Computed values

hydroxylated (-111) surface of monoclinic ZrO2 with 4.5 bridging OH groups per nm², C atom (in C2H5S; bonded to 3 H and C) of the adsorbed product of the step OH* + EtSH → SEt* + H2O, surface concentration Γ = 0.75 nm⁻²
functional: r2SCAN+rVV10
remark: the product may have lower forms
bond distance R(C–H): 1.09 Å
C–C bond length: 1.52 Å
z coordinate relative to the highest non-hydrogen atom of the slab without adsorbate: 1.7 Å

4H-SiC(0001) with each outermost Si capped by one OH, C atom (bonded to 3 H and C; one of 3 alike) of intact adsorbed AlEt3, surface concentration Γ = 1.02 nm⁻²
functional: r2SCAN+rVV10
remark: an idealized termination
bond distance R(C–H): 1.09 Å
C–C bond length: 1.54 Å
z coordinate relative to the highest non-hydrogen atom of the slab without adsorbate: 2.9 Å

bare NiSi (010) substrate (Pnma axes, b < a, c), C atom (bonded to H and 2 C; one of 4 alike) of intact adsorbed benzotriazole, surface concentration Γ = 0.89 nm⁻²
functional: r2SCAN+rVV10
remark: the thin slab distorts; the surface is metastable, as it has a lower form
bond distance R(C–H): 1.08 Å
C–C bond length: 1.39 Å
z coordinate relative to the highest non-hydrogen atom of the slab without adsorbate: 3.8 Å

bare NiAl (110) substrate, C atom (bonded to 2 H and 2 C; one of 2 alike) of intact adsorbed BuSH, surface concentration Γ = 1.08 nm⁻²
functional: r2SCAN+rVV10
bond distance R(C–H): 1.10 Å
C–C bond length: 1.52 Å
z coordinate relative to the highest non-hydrogen atom of the slab without adsorbate: 3.9 Å

bare Si(100), with buckled dimers (p(2×2)), C atom (bonded to 2 H and C, and to Si of the surface; one of 2 alike) of intact adsorbed C2H4, coverage 0.85 per nm²
functional: r2SCAN+rVV10
bond distance R(C–H): 1.09 Å
C–C bond length: 1.56 Å
adsorbate–substrate bond distance d(C–Si): 1.94 Å
z coordinate relative to the highest non-hydrogen atom of the slab without adsorbate: 1.5 Å

Ir(111) slab with a p(2×2) array of O adatoms in threefold fcc positions (¼ monolayer), C atom (bonded to H, O and 2 C) of intact adsorbed iPrOH, surface concentration Γ = 0.98 nm⁻²
functional: r2SCAN+rVV10
bond distance R(C–H): 1.09 Å
bond distance R(C–O): 1.47 Å
C–C bond length: 1.51 Å
z coordinate relative to the highest non-hydrogen atom of the slab without adsorbate: 2.0 Å

hydroxylated wurtzite ZnO(0001), with 5.6 bridging OH per nm², C atom (in C2H6GaO; bonded to 3 H and C) of the adsorbed product of the step O-GaEt2* + H2O → O-GaEt(OH)* + C2H6 (earlier: GaEt3 binds at O-H and loses Et as C2H6), coverage 0.92 per nm²
functional: r2SCAN+rVV10
remark: the slab has an unscreened polarization field; the product may have lower forms
bond distance R(C–H): 1.09 Å
C–C bond length: 1.53 Å
z coordinate relative to the highest non-hydrogen atom of the slab without adsorbate: 3.8 Å

clean W(110) surface, C atom (bonded to H and 2 C) of intact adsorbed RuCp2, surface concentration Γ = 0.88 nm⁻²
functional: r2SCAN+rVV10
remark: partly dissociated, with a bond stretched by over 18%
bond distance R(C–H): 1.08 Å
shortest C-C bond distance: 1.41 Å
largest bond length d(C–C): 1.48 Å
z coordinate relative to the highest non-hydrogen atom of the slab without adsorbate: 2.7 Å

bare RuAl (110) substrate, C atom (in C4H10AlO; bonded to H, O and 2 C) of reacted AlMe2(OiPr) (split into C4H10AlO (on Al and Ru) and CH3 (on Ru)), surface concentration Γ = 1.00 nm⁻²
functional: r2SCAN+rVV10
remark: other products may be lower
bond distance R(C–H): 1.10 Å
bond distance R(C–O): 1.43 Å
C–C bond length: 1.52 Å
z coordinate relative to the highest non-hydrogen atom of the slab without adsorbate: 3.1 Å

clean Cu(111) surface, C atom (in C3H7Cl2Si; bonded to 2 H, C and Si) of reacted Si(nPr)Cl3 (split into C3H7Cl2Si (on Cu) and Cl (on Cu)), surface concentration Γ = 1.14 nm⁻²
functional: r2SCAN+rVV10
remark: other products may be lower
bond distance R(C–H): 1.10 Å
C–C bond length: 1.52 Å
bond distance R(C–Si): 1.88 Å
z coordinate relative to the highest non-hydrogen atom of the slab without adsorbate: 3.3 Å

hydroxylated α-Al2O3(0001) (15.3 bridging OH/nm²), C atom (in C8H8O2Ru; bonded to H, 2 C and Ru; C-C 1.43 to 1.52 Å, C-Ru 2.25 Å; one of 2 alike) of the adsorbed product of the step Ru(chd)(CO)3 → Ru(chd)(CO)2* + CO (chd = 1,3-cyclohexadiene), surface concentration Γ = 0.73 nm⁻²
functional: r2SCAN+rVV10
remark: the product may have lower forms
bond distance R(C–H): 1.09 Å
z coordinate relative to the highest non-hydrogen atom of the slab without adsorbate: 2.9 Å

surface of dried amorphous SiO2, with exposed Si atoms under strain and 1.4 free OH per square nanometre, C atom (in C4H10N; bonded to 3 H and C; one of 2 alike) of reacted SiH2(NEt2)2 (split into C4H12NSi (on O) and C4H10N (on Si)), surface concentration Γ = 0.69 nm⁻²
functional: r2SCAN+rVV10
remark: one small patch, and a learned potential made the glass; the surface is metastable, as it has a lower form; other products may be lower
bond distance R(C–H): 1.09 Å
C–C bond length: 1.52 Å
z coordinate relative to the highest non-hydrogen atom of the slab without adsorbate: 0.4 Å

gaseous ethylmethylamine (HNEtMe), C atom (bonded to 3 H and C), in the isolated-molecule limit
functional: r2SCAN+rVV10
bond distance R(C–H): 1.09 Å
C–C bond length: 1.52 Å

clean Mo(110) surface, C atom (in C6H14N; bonded to 3 H and C; one of 4 alike) of the adsorbed product of the step SiH3(NiPr2) → SiH3* + NiPr2*, surface concentration Γ = 0.89 nm⁻²
functional: r2SCAN+rVV10
remark: the product may have lower forms
bond distance R(C–H): 1.09 Å
C–C bond length: 1.52 Å
z coordinate relative to the highest non-hydrogen atom of the slab without adsorbate: 3.8 Å

clean Si-Co-Si trilayer-terminated CoSi2(111), C atom (bonded to 3 H and N; one of 6 alike) of intact adsorbed HfCp(NMe2)3, surface concentration Γ = 0.91 nm⁻²
functional: r2SCAN+rVV10
bond distance R(C–H): 1.09 Å
bond distance R(C–N): 1.48 Å
z coordinate relative to the highest non-hydrogen atom of the slab without adsorbate: 2.5 Å

HfO2(-111) (monoclinic, clean surface), C atom (bonded to 3 H and C) of intact adsorbed EtOH, surface concentration Γ = 0.76 nm⁻²
functional: r2SCAN+rVV10
bond distance R(C–H): 1.09 Å
C–C bond length: 1.51 Å
z coordinate relative to the highest non-hydrogen atom of the slab without adsorbate: 2.3 Å

Si0.5Ge0.5(100)-(2×1):H with one H per dimer atom, C atom (in CH3In; bonded to 3 H and In) of reacted InMe3 (split into CH3In (on Ge) and 2 × CH3 (on Si)), surface concentration Γ = 0.82 nm⁻²
functional: r2SCAN+rVV10
remark: one random arrangement of the alloy; other products may be lower
bond distance R(C–H): 1.09 Å
bond distance R(C–In): 2.18 Å
z coordinate relative to the highest non-hydrogen atom of the slab without adsorbate: 3.7 Å

clean Ru(0001) surface, C atom (bonded to H, 2 C and Mo; one of 5 alike) of intact adsorbed Mo(C6H6)2, surface concentration Γ = 0.99 nm⁻²
functional: r2SCAN+rVV10
remark: partly dissociated, with a bond stretched by over 18%; at best metastable, as a reacted form is lower
bond distance R(C–H): 1.08 Å
shortest C-C bond distance: 1.40 Å
largest bond length d(C–C): 1.43 Å
bond distance R(C–Mo): 2.33 Å
z coordinate relative to the highest non-hydrogen atom of the slab without adsorbate: 3.7 Å

gaseous bis(1-dimethylamino-2-methyl-2-propoxo)germanium (Ge(dmamp)2), C atom (bonded to 3 H and C; the higher in binding energy of 2 such; one of 2 alike), in the isolated-molecule limit
functional: r2SCAN+rVV10
bond distance R(C–H): 1.09 Å
C–C bond length: 1.53 Å

bare AlN (10-10) substrate, C atom (bonded to 3 H and Si; C-Si 1.85 Å) of intact adsorbed SiMe2(NMe2)2, surface concentration Γ = 1.08 nm⁻²
functional: r2SCAN+rVV10
remark: at best metastable, as a reacted form is lower
bond distance R(C–H): 1.09 Å
z coordinate relative to the highest non-hydrogen atom of the slab without adsorbate: 2.9 Å

O-terminated TiN(111) (1 ML of O on the sites of the next N layer, with H on one third of the O atoms), C atom (in C7H18NSi, which has no bond to the surface; bonded to 2 H, N and C; one of 2 alike) of reacted trimethyl(pyrrolidino)silane (turned into C7H18NSi (with H from the slab, with no bond to the surface)), surface concentration Γ = 1.08 nm⁻²
functional: r2SCAN+rVV10
remark: an idealized termination; other products may be lower
bond distance R(C–H): 1.09 Å
bond distance R(C–N): 1.51 Å
C–C bond length: 1.52 Å
z coordinate relative to the highest non-hydrogen atom of the slab without adsorbate: 2.7 Å

β-Si3N4(0001) surface with 6.0 NH2 and 6.0 NH groups per nm², C atom (in C5H15N2Si; bonded to 3 H and Si) of the adsorbed product of the step N-H* + SiMe2(NMe2)2 → N-SiMe(NMe2)2* + CH4, surface concentration Γ = 0.67 nm⁻²
functional: r2SCAN+rVV10
remark: the product may have lower forms
bond distance R(C–H): 1.09 Å
bond distance R(C–Si): 1.87 Å
z coordinate relative to the highest non-hydrogen atom of the slab without adsorbate: 2.2 Å

clean cubic TaN(100) in a distorted geometry, C atom (bonded to 3 H and Si; one of 4 alike) of intact adsorbed SiMe3(NHSiMe3), surface concentration Γ = 0.65 nm⁻²
functional: r2SCAN+rVV10
remark: the thin slab distorts; the surface is metastable, as it has a lower form; at best metastable, as a reacted form is lower
bond distance R(C–H): 1.09 Å
bond distance R(C–Si): 1.87 Å
z coordinate relative to the highest non-hydrogen atom of the slab without adsorbate: 3.6 Å

gaseous tetraethoxotitanium (Ti(OEt)4), C atom (bonded to 3 H and C; one of 4 alike), in the isolated-molecule limit
functional: r2SCAN+rVV10
bond distance R(C–H): 1.09 Å
C–C bond length: 1.52 Å

amorphous Si2N2O with 1.7 NH2, 3.4 OH and 3.4 NH per nm², C atom (in C2H4O; bonded to H, O and C, and to N of the surface) of reacted MeCHO (turned into C2H6NO (with NH2 from the slab, on Si)), surface concentration Γ = 0.85 nm⁻²
functional: r2SCAN+rVV10
remark: one small patch, and a learned potential made the glass; the surface is metastable, as it has a lower form; other products may be lower
bond distance R(C–H): 1.10 Å
bond distance R(C–O): 1.42 Å
C–C bond length: 1.51 Å
adsorbate–substrate bond distance d(C–N): 1.45 Å
z coordinate relative to the highest non-hydrogen atom of the slab without adsorbate: 0.3 Å

clean amorphous InGaZnO4, C atom (in C2H8NSi; bonded to 3 H and N; C-N 1.48 Å) of reacted SiH3(NMe2) (split into C2H8NSi (on O and Zn) and H (on Ga)), surface concentration Γ = 0.86 nm⁻²
functional: r2SCAN+rVV10
remark: one small patch, and a learned potential made the glass; other products may be lower
bond distance R(C–H): 1.09 Å
z coordinate relative to the highest non-hydrogen atom of the slab without adsorbate: 0.7 Å

bare C54-TiSi2(001), C atom (in C8H21N2Si; bonded to 3 H and C; one of 6 alike) of reacted SiH2(NHtBu)2 (split into C8H21N2Si (on Si and Ti) and H (on Si)), coverage 0.64 per nm²
functional: r2SCAN+rVV10
remark: the thin slab distorts; the surface is metastable, as it has a lower form; other products may be lower
bond distance R(C–H): 1.09 Å
C–C bond length: 1.52 Å
z coordinate relative to the highest non-hydrogen atom of the slab without adsorbate: 3.4 Å

bare Al(111), C atom (in C2H5Zn; bonded to 2 H, C and Zn) of reacted ZnEt2 (split into C2H5Zn (on Al) and C2H5 (on Al)), coverage 0.91 per nm²
functional: r2SCAN+rVV10
remark: other products may be lower
bond distance R(C–H): 1.09 Å
C–C bond length: 1.53 Å
bond distance R(C–Zn): 1.96 Å
z coordinate relative to the highest non-hydrogen atom of the slab without adsorbate: 4.0 Å